DFT results

- InNbO4 (Cmmm): LDA calculated minimum direct energy gap 1.992 eV
- rutile O2Ti: GFN1-xTB (tight binding) calculated minimum direct energy gap 1.492 eV; vs measured: smallest direct gap 3.2 eV (rutile)
- Cu2SSe (P-6m2): PBE+U volume per atom 16.5 Å^3/atom
- NiPtSi2 (Pmc2_1, orthorhombic), +2.4% uniaxial strain parallel to [010]: PBEsol volume per atom 13.4 Å^3/atom
- ordered Pt2Ge0.25Si0.75 (P2/m, monoclinic): PET-OMAD-S (machine-learned potential) E_form -0.66 eV per atom
- HfO6PbSnSr (Pmmm, orthorhombic): r2SCAN+rVV10 electron band mass 0.52 mₑ
- PSb (R3m, rhombohedral): PBEsol calculated Eg 0.00 eV
- fluorite-type NiSi2, under biaxial strain of -2% in the (111) plane: PBE (remark: doubtful) ΔE vs. the undeformed cell 8.726 meV/atom
- CoNi2RuSi8 (Cmmm, orthorhombic): GFN1-xTB (tight binding) bulk modulus 123 GPa
- ordered Ba0.5Sr0.5Hf0.5Ti0.5O3 (F-43m, cubic): RPBE volume per atom 13.9 Å^3/atom
- InGaZnO4 (R3m), -0.5% uniaxial strain along [0001]: PBEsol (remark: doubtful) hole eff. mass (directional harmonic avg.) 1.015 mₑ
- α-GeTe, under biaxial strain of -0.8% in the (11-20) plane: revPBE+SOC calculated minimum direct energy gap 0.405 eV
- NV2 (P-3m1, trigonal), at the lattice parameters of Ta2N: WC density of states within about 0.2 eV of the Fermi energy 0.692 states/eV per atom, mean magnitude of the group velocity on the Fermi surface 2.775 10⁵ m/s
- Cd3SSe5Zn3 (P3m1, trigonal): PET-OMAD-S (machine-learned potential) E_form -0.61 eV per atom
- C4Ta2TiV (P2/m, monoclinic): PBEsol smallest first-neighbour distance of carbon 2.131 Å, distance from C to its farthest first-shell neighbor 2.202 Å
- NaAgCuF4 (Pc), +2.25% shear strain between [010] and [001]: PBEsol+U (remark: doubtful) electron band mass 2.88 mₑ
- Hf3ZrO8 (I-42m), -3% uniaxial strain along [001]: PET-MAD-S 1.6 (machine-learned potential) volume per atom 10.9 Å^3/atom
- GaScCl6 (R3): PET-OMat-S+D3(BJ) (machine-learned potential) elastic stiffness c44 4.18 GPa
- AsBiCu5P2Zn (Amm2, orthorhombic): PET-MAD-S 1.6 (machine-learned potential) E_form 0.15 eV per atom
- Hf2Se4SnTe2 (P3m1, trigonal): rev-vdW-DF2 density of states within about 0.2 eV of the Fermi energy 0.156 states/eV per atom
- AlGa2N4Y (I-4, tetragonal), -0.8% uniaxial strain parallel to [001]: HSE06@PBE calculated Eg 3.22 eV
- ordered Sc0.25Ga0.25Al0.5N (P-42m, tetragonal), under biaxial strain of -0.8% in the (001) plane: PBEsol minimum optical phonon frequency ω_min at the Γ point (imaginary modes negative) 208.0 1/cm, ε∞ (isotropic average) 5.697
- CaScSi (P4/nmm, tetragonal): MACE-MPA-0 (machine-learned potential) volume per atom 24.2 Å^3/atom
- GeIr3LaSi (P-6m2, hexagonal): r2SCAN density of states within about 0.4 eV of the Fermi energy 0.273 states/eV per atom
- Pt2Mo-type Ni2V, uniaxially strained by -3% along [010], zero transverse strain: PBEsol average nearest-neighbor distance 2.454 Å, smallest first-neighbour distance of nickel 2.452 Å, distance from Ni to its farthest first-shell neighbor 2.509 Å
- GeO4Zr (P4/nbm, tetragonal): PBEsol εs 21.0
- NSiTi (I4_1md, tetragonal), under biaxial strain of +0.8% in the (001) plane: r2SCAN volume per atom 11.5 Å^3/atom
- SrHfB4C4 (P4/m): PBEsol calculated Eg 0.00 eV
- Cu2O8SSe (Amm2, orthorhombic), (001) plane strained biaxially by -3%, remaining dimensions unchanged: PBEsol average nearest-neighbor distance 1.636 Å, smallest first-neighbour distance of selenium 1.649 Å, distance from Se to its farthest first-shell neighbor 1.689 Å
- ordered Mg0.5Zn0.5F2 (P-42_1m, tetragonal), under biaxial strain of +3% in the (001) plane: PBE ΔE vs. the undeformed cell 8.014 meV/atom, average of the two in-plane principal stresses (tension taken as positive) 3.912 GPa
- CaHfCd4Sb4 (P2/m): RPBE (remark: doubtful) density of states within about 0.2 eV of the Fermi energy 0.334 states/eV per atom
- dhcp Al, under biaxial strain of +2% in the (0001) plane: EAM (force field) ΔE vs. the undeformed cell 4.259 meV/atom, average of the two in-plane principal stresses (tension taken as positive) 2.103 GPa